{"compound": "gaseous AlMe2(AsH3)", "system": "name: (arsine)dimethylaluminium", "method": "binary-encounter-Bethe (BEB) theory on Hartree-Fock orbitals with an ωB97M-V threshold", "remark": "not checked against measurements", "σ_ion (total, electron impact, 8 eV) [Å²]": 0.818, "σ_ion (total, electron impact, 10 eV) [Å²]": 1.47, "σ_ion (total, electron impact, 12 eV) [Å²]": 2.32, "σ_ion (total, electron impact, 15 eV) [Å²]": 3.93, "σ_ion (total, electron impact, 20 eV) [Å²]": 7.65, "σ_ion (total, electron impact, 30 eV) [Å²]": 12.1}
{"compound": "gaseous CoCp(CO)(NH3)", "system": "name: ammine(carbonyl)(cyclopentadienyl)cobalt", "method": "binary-encounter-Bethe (BEB) theory on Hartree-Fock orbitals with an ωB97M-V threshold", "remark": "not checked against measurements; Hartree-Fock's electronic state may differ from DFT's; a ground state's spin is unsure", "σ_ion (total, electron impact, 8 eV) [Å²]": 0.274, "σ_ion (total, electron impact, 10 eV) [Å²]": 1.11, "σ_ion (total, electron impact, 12 eV) [Å²]": 2.07, "σ_ion (total, electron impact, 15 eV) [Å²]": 3.51, "σ_ion (total, electron impact, 20 eV) [Å²]": 6.91, "σ_ion (total, electron impact, 30 eV) [Å²]": 12.6}
{"compound": "gaseous Mo(allyl)3", "system": "name: tris(allyl)molybdenum", "method": "binary-encounter-Bethe (BEB) theory on Hartree-Fock orbitals with an ωB97M-V threshold", "remark": "not checked against measurements; Hartree-Fock's electronic state may differ from DFT's", "σ_ion (total, electron impact, 8 eV) [Å²]": 0.149, "σ_ion (total, electron impact, 10 eV) [Å²]": 1.08, "σ_ion (total, electron impact, 12 eV) [Å²]": 2.74, "σ_ion (total, electron impact, 15 eV) [Å²]": 5.58, "σ_ion (total, electron impact, 20 eV) [Å²]": 11.4, "σ_ion (total, electron impact, 30 eV) [Å²]": 19.9}
{"compound": "gaseous SrCl", "system": "name: strontium monochloride", "method": "binary-encounter-Bethe (BEB) theory on Hartree-Fock orbitals with an ωB97M-V threshold", "remark": "not checked against measurements", "σ_ion (total, electron impact, 8 eV) [Å²]": 1.83, "σ_ion (total, electron impact, 10 eV) [Å²]": 2.84, "σ_ion (total, electron impact, 12 eV) [Å²]": 3.82, "σ_ion (total, electron impact, 15 eV) [Å²]": 5.49, "σ_ion (total, electron impact, 20 eV) [Å²]": 7.26, "σ_ion (total, electron impact, 30 eV) [Å²]": 8.70}
{"compound": "gaseous ScMe", "system": "name: methylscandium", "method": "binary-encounter-Bethe (BEB) theory on Hartree-Fock orbitals with an ωB97M-V threshold", "remark": "not checked against measurements; its ionization threshold is unsure; Hartree-Fock's electronic state may differ from DFT's; spin-contaminated", "σ_ion (total, electron impact, 8 eV) [Å²]": 0.833, "σ_ion (total, electron impact, 10 eV) [Å²]": 1.74, "σ_ion (total, electron impact, 12 eV) [Å²]": 2.66, "σ_ion (total, electron impact, 15 eV) [Å²]": 3.85, "σ_ion (total, electron impact, 20 eV) [Å²]": 5.57, "σ_ion (total, electron impact, 30 eV) [Å²]": 7.36}
{"compound": "gaseous Mn(MeCp)", "system": "name: (methylcyclopentadienyl)manganese", "method": "binary-encounter-Bethe (BEB) theory on Hartree-Fock orbitals with an ωB97M-V threshold", "remark": "not checked against measurements; Hartree-Fock's electronic state may differ from DFT's", "σ_ion (total, electron impact, 8 eV) [Å²]": 0.390, "σ_ion (total, electron impact, 10 eV) [Å²]": 1.54, "σ_ion (total, electron impact, 12 eV) [Å²]": 2.73, "σ_ion (total, electron impact, 15 eV) [Å²]": 4.35, "σ_ion (total, electron impact, 20 eV) [Å²]": 7.67, "σ_ion (total, electron impact, 30 eV) [Å²]": 12.5}
{"compound": "gaseous MoCp2", "system": "name: bis(cyclopentadienyl)molybdenum", "method": "binary-encounter-Bethe (BEB) theory on Hartree-Fock orbitals with an ωB97M-V threshold", "remark": "not checked against measurements; Hartree-Fock's electronic state may differ from DFT's", "σ_ion (total, electron impact, 8 eV) [Å²]": 0.375, "σ_ion (total, electron impact, 10 eV) [Å²]": 1.53, "σ_ion (total, electron impact, 12 eV) [Å²]": 3.51, "σ_ion (total, electron impact, 15 eV) [Å²]": 6.31, "σ_ion (total, electron impact, 20 eV) [Å²]": 11.9, "σ_ion (total, electron impact, 30 eV) [Å²]": 19.9}
{"compound": "gaseous Ru(CO)3", "system": "name: tricarbonylruthenium", "method": "binary-encounter-Bethe (BEB) theory on Hartree-Fock orbitals with an ωB97M-V threshold", "remark": "not checked against measurements; Hartree-Fock's electronic state may differ from DFT's", "σ_ion (total, electron impact, 8 eV) [Å²]": 0.0110, "σ_ion (total, electron impact, 10 eV) [Å²]": 0.400, "σ_ion (total, electron impact, 12 eV) [Å²]": 1.12, "σ_ion (total, electron impact, 15 eV) [Å²]": 2.24, "σ_ion (total, electron impact, 20 eV) [Å²]": 4.27, "σ_ion (total, electron impact, 30 eV) [Å²]": 8.25}